Calculated properties

MgCo6Ge6 (magnesium cobalt germanide) in P6/mmm, no. 191, compare: mixture
functional: BEEF-vdW against the same mixture relaxed again
BEEF-vdW energy relative to the mixture of competing phases: 5 meV per atom

CoHf2N2 (cobalt hafnium nitride) in I4/mmm, no. 139, compare: mixture
functional: BEEF-vdW against the same mixture relaxed again
BEEF-vdW energy relative to the mixture of competing phases: -14 meV per atom